Computed values

With r2SCAN, we obtain for Ru_i–V_Al in Ni2Al3 (#164) (vacancy on the 1a Al site, in a hole beside the vacant site) (remark: not checked against measurements) a formation energy relative to that of Ru on Al's site, at the 1a Al site of -0.83 eV, a formation energy relative to the most stable Ru site in the extreme Ni-rich limit, where a native defect has zero formation energy of 2.38 eV, a formation energy relative to the most stable Ru site in the extreme Al-rich limit, where a native defect has zero formation energy of 3.15 eV and a ΔE_f relative to the most stable Ru site (midpoint chemical potentials) of 2.71 eV.